DFT results

DFT-r2SCAN run on Pt2Cu3 (R-3m), -1.2% biaxial strain in the (0001) plane finished: volume = 13.1 Å³ per atom
GFN1-xTB (tight binding) run on AgBrCl (P21/m), +2% uniaxial strain along [010] (remark: doubtful: it relaxed to a cell whose proportions differ from the given one's by over 8%) finished: volume = 25.8 Å³ per atom
DFT-r2SCAN run on Al5As4Sb (R3m) finished: volume = 24.1 Å³ per atom
DFT-PBEsol run on Pd2CuZn6 (P-62m) finished: volume = 13.6 Å³ per atom